DFT results

[r²SCAN-D4//ωB97X-D3(BJ)] gas-phase dissociative electron attachment e⁻ + TaCl3(OEt) → TaCl3 + OEt⁻ (remark: not checked against measurements; a ground state's spin is unsure): thermochemical threshold energy at 0 K = 2.95 eV
[PBE0-D3(BJ)//ωB97X-D3(BJ)] dissociative electron attachment to gas-phase SeH(NCO) forming NCO⁻ and SeH (remark: not checked against measurements): thermochemical threshold energy at 0 K = -0.89 eV
[B2GP-PLYP-D3(BJ)//ωB97X-D3(BJ)] gas-phase ion-pair formation e⁻ + MoOCl(NEtMe) → MoCl(NEtMe)⁺ (rearranged) + O⁻ + e⁻ (remark: not checked against measurements; a ground state's spin is unsure): thermochemical threshold energy at 0 K = 12.09 eV
[B2GP-PLYP-D3(BJ)//ωB97X-D3(BJ)] gas-phase dissociative ionization e⁻ + Zr(MeCp) → Zr + MeCp⁺ + 2 e⁻ (remark: not checked against measurements; a ground state's spin is unsure; an electronic state is unsure; an atom's spin-orbit lowering may be too small): thermochemical threshold energy at 0 K = 11.78 eV
[ωB97M-V//ωB97X-D3(BJ)] gas-phase EI fragmentation NbF2Cl + e⁻ → [NbF2]⁺ + Cl + 2e⁻ (remark: not checked against measurements): thermochemical threshold energy at 0 K = 12.35 eV
[B2GP-PLYP-D3(BJ)//ωB97X-D3(BJ)] dissociative ionization of gaseous CoI(CO) into Co(CO) + I⁺ + 2 e⁻ by electron impact (remark: not checked against measurements; includes a large, rough spin-orbit shift): thermochemical threshold energy at 0 K = 14.00 eV
[CCSD(T)//ωB97X-D3(BJ)] the gas-phase dissociative electron attachment e⁻ + CHBrI2 → CBrI2 + H⁻ (remark: not checked against measurements): thermochemical threshold energy at 0 K = 3.17 eV
[ωB97M-V//ωB97X-D3(BJ)] gas-phase dissociative electron attachment e⁻ + AlMe2(NSi2H6) → AlMe(NSi2H6) + CH3⁻ (remark: not checked against measurements): thermochemical threshold energy at 0 K = 3.62 eV
[PBE0-D3(BJ)//ωB97X-D3(BJ)] gas-phase dissociative electron attachment e⁻ + SnCl3(OSiMe3) → SnCl2(OSiMe3) + Cl⁻ (remark: not checked against measurements): thermochemical threshold energy at 0 K = 0.04 eV
[PBE0-D3(BJ)//ωB97X-D3(BJ)] Li(allyl)(g) + e⁻ → Li(g) + allyl⁻(g) (remark: not checked against measurements): thermochemical threshold energy at 0 K = 1.61 eV
[PBE0-D3(BJ)//ωB97X-D3(BJ)] gas-phase ion-pair formation e⁻ + SnHMe → SnH⁺ + CH3⁻ + e⁻ (remark: not checked against measurements): thermochemical threshold energy at 0 K = 9.68 eV
[PBE0-D3(BJ)//ωB97X-D3(BJ)] S⁻ + Zr channel in DEA to gaseous ZrS (remark: not checked against measurements; a ground state's spin is unsure; an atom's spin-orbit lowering may be too small): thermochemical threshold energy at 0 K = 3.70 eV